First-principles data

GaAl3As2SbP in Pm, neutral Al vacancy (next to 3 As and 1 Sb), 32-atom cell, from the pure elements
functional: LDA
remark: doubtful: it includes the strain energy of another functional's geometry
formation energy: 3.03 eV

ZrTi₄N₅ in #166, Bᵢ⁰, supercell size: 40 atoms, reference: pure elements
functional: r²SCAN
remark: doubtful: it includes the strain energy of another functional's geometry
formation energy: 5.60 eV

Ge3Si3C2 in P3m1, neutral Si-on-Ge antisite (next to 1 Ge and 3 Si), 32-atom cell, from the pure elements
functional: r²SCAN
formation energy: -0.23 eV

TaWMo2N4 in P3m1, neutral N vacancy (next to 1 Mo and 3 W), 32-atom cell, from the pure elements
functional: MACE-MPA-0 (machine-learned potential)
formation energy: 1.09 eV

CaI₂ in #58, Hᵢ⁰, Ca-rich case, periodic cell with 24 atoms
functional: PET-OMat-S (machine-learned potential)
formation energy: 2.06 eV

TaMo₃Se₈, V_Se⁰ (site 4 of 4) in a sheet, supercell size: 36 atoms, reference: pure elements
functional: PET-MAD-S 1.6 (machine-learned potential)
formation energy: 2.92 eV

ScAlSb₂ in #160, Sc_Al⁰, supercell size: 28 atoms, reference: pure elements
functional: PET-OMat-S (machine-learned potential)
formation energy: -0.63 eV

SnSi₅C₆ in #156, Hᵢ⁰, supercell size: 48 atoms, reference: pure elements
functional: PBEsol
formation energy: 1.90 eV

TiNi2Al3 in P-3m1, neutral Al vacancy (next to 6 Al and 6 Ni), 24-atom cell, from the pure elements
functional: RPBE
remark: doubtful: it includes the strain energy of another functional's geometry
formation energy: 1.67 eV

Ti3Co3Ge2Si in P3, neutral Co vacancy, 27-atom cell, from the pure elements
functional: r²SCAN
formation energy: 1.60 eV

ZrSn₃S₈ in #12, Hᵢ⁰, supercell size: 24 atoms, reference: pure elements
functional: LDA
formation energy: -0.29 eV

InCuGa₂O₄ in #187, Cu_Ga⁰, supercell size: 32 atoms, reference: pure elements
functional: MACE-MPA-0 (machine-learned potential)
formation energy: 3.42 eV

rhombohedral Sb₂Te₃, V_Te⁰ (3-fold site), +2% biaxial (0001) strain, 35-atom supercell, Te-rich conditions
functional: PET-OMat-S+D3(BJ) (machine-learned potential)
formation energy: 1.37 eV

ZrCoBi in #216, V_Co⁰, supercell size: 48 atoms, reference: pure elements
functional: r2SCAN+rVV10
remark: doubtful: it includes the strain energy of another functional's geometry
formation energy: 1.46 eV

rutile IrO₂, V_O⁰, Ir-rich case, periodic cell with 24 atoms
functional: PBEsol
formation energy: 2.25 eV

LiBC₅ in #38, Bᵢ⁰, supercell size: 28 atoms, reference: pure elements
functional: PET-OMat-S (machine-learned potential)
formation energy: 3.54 eV